Computed values

Task: estimate the DFT-r2SCAN result for ZnPdScO4 (space group C2/c).
Answer: average on-site IFC (Zn) 145 N/m, average on-site IFC (Pd) 379 N/m, average on-site IFC (Sc) 231 N/m and average on-site IFC (O) 190 N/m

Task: estimate the DFT-r2SCAN result for Ti4TaN4 (space group I4/m).
Answer: average on-site IFC (Ti) 222 N/m, average on-site IFC (Ta) 277 N/m and average on-site IFC (N) 253 N/m